RuVAs (F-43m) by r²SCAN with spin–orbit coupling (remark: The undoped crystal's own electrons and holes change the coefficient by 10 μV/K or more up to 10¹⁹ per cm³ at 600 K and up to 10²⁰ at 900 K, and the second set's often at heavier doping and lower temperature too. Those values, of which some even have their sign reversed, hang on the gap, and on giving electrons and holes the same relaxation time. r2SCAN usually makes a gap too narrow. HSE06 gives these bands a gap of 1.08 eV) -> undoped carriers of each sign (300 K) 1.4e+16 per cm³, undoped carriers of each sign (600 K) 2.9e+18 per cm³, undoped carriers of each sign (900 K) 2.6e+19 per cm³
SrP3 (C2/m) by r²SCAN with spin–orbit coupling (remark: The undoped crystal's own electrons and holes change the coefficient by 10 μV/K or more up to 10¹⁸ per cm³ at 600 K and up to 10¹⁹ at 900 K, and the second set's often at heavier doping and lower temperature too. Those values, of which some even have their sign reversed, hang on the gap, and on giving electrons and holes the same relaxation time. r2SCAN usually makes a gap too narrow. HSE06 gives these bands a gap of 0.96 eV) -> undoped carriers of each sign (300 K) 3.5e+14 per cm³, undoped carriers of each sign (600 K) 3.1e+17 per cm³, undoped carriers of each sign (900 K) 3.9e+18 per cm³
Ag3Sc3ZrS8 (R-3m) by r²SCAN with spin–orbit coupling -> undoped carriers of each sign (900 K) 5.3e+16 per cm³
Mg2BaLi2Ge2 (R-3m) by HSE06 with spin–orbit coupling -> undoped carriers of each sign (300 K) 2.9e+19 per cm³, undoped carriers of each sign (600 K) 5.9e+19 per cm³, undoped carriers of each sign (900 K) 1e+20 per cm³
Al5C3N (P63/mmc) by r²SCAN with spin–orbit coupling -> undoped carriers of each sign (900 K) 2e+15 per cm³
Ba2Ag2AsP (P-6m2) by HSE06 with spin–orbit coupling -> undoped carriers of each sign (600 K) 3e+16 per cm³, undoped carriers of each sign (900 K) 7.7e+17 per cm³
Bi2OSe2 (P4/nmm) by r²SCAN with spin–orbit coupling (remark: The undoped crystal's own electrons and holes change the coefficient by 10 μV/K or more up to 10¹⁹ per cm³ at 600 K and up to 10²⁰ at 900 K, and the second set's often at heavier doping and lower temperature too. Those values, of which some even have their sign reversed, hang on the gap, and on giving electrons and holes the same relaxation time. r2SCAN usually makes a gap too narrow. HSE06 gives these bands a gap of 0.48 eV) -> undoped carriers of each sign (300 K) 1.6e+16 per cm³, undoped carriers of each sign (600 K) 1.6e+18 per cm³, undoped carriers of each sign (900 K) 9.7e+18 per cm³
rock-salt YP by HSE06 with spin–orbit coupling -> undoped carriers of each sign (300 K) 1.4e+20 per cm³, undoped carriers of each sign (600 K) 1.6e+20 per cm³, undoped carriers of each sign (900 K) 1.8e+20 per cm³
SnCdAg2Se3S (Cm) by HSE06 with spin–orbit coupling -> undoped carriers of each sign (600 K) 5.5e+15 per cm³, undoped carriers of each sign (900 K) 1.7e+17 per cm³
Ir5Mg2B2As (P4/mbm) by r²SCAN with spin–orbit coupling (remark: The undoped crystal's own electrons and holes change the coefficient by 10 μV/K or more up to 10²¹ per cm³ at 300 K, up to 10²¹ at 600 K and up to 10²¹ at 900 K, and the second set's often at heavier doping and lower temperature too. Those values, of which some even have their sign reversed, hang on the overlap, and on giving electrons and holes the same relaxation time. r2SCAN can close a real gap) -> undoped carriers of each sign (300 K) 2.8e+21 per cm³, undoped carriers of each sign (600 K) 2.9e+21 per cm³, undoped carriers of each sign (900 K) 2.9e+21 per cm³
MgAg2SiTe4 (I-42m) by r²SCAN with spin–orbit coupling (remark: The undoped crystal's own electrons and holes change the coefficient by 10 μV/K or more up to 10¹⁸ per cm³ at 900 K, and the second set's often at heavier doping and lower temperature too. Those values hang on the gap, and on giving electrons and holes the same relaxation time. r2SCAN usually makes a gap too narrow. HSE06 gives these bands a gap of 1.22 eV) -> undoped carriers of each sign (600 K) 5.9e+15 per cm³, undoped carriers of each sign (900 K) 2.8e+17 per cm³
ordered MoSe1.5S0.5 (P3m1) by HSE06 with spin–orbit coupling -> undoped carriers of each sign (600 K) 8.9e+14 per cm³, undoped carriers of each sign (900 K) 8.5e+16 per cm³